Simulation summary

When the (11-20) surface of ZnSiN2 (R-3m) (8.5 Å film) is calculated with PBE, the surface energy is 1.5 J/m2.
When 8H-SZn is calculated with rSCAN, the calculated largest energy gap near the Fermi level is 2.715 eV and the calculated energy separation between the highest filled and lowest empty states is 2.715 eV. Measurements on it find a band gap of 3.83 eV (8H).
We ran PET-OMat-S (machine-learned potential) on CoRuSi2 (P21, #4) and found that its E_form is -0.6 eV/atom.
We ran PBE on Cr3Te4(001) surface (C2/m, #12) (6.1 Å thick layer) and found that its total magnetic moment per atom is 0.8 μB per atom.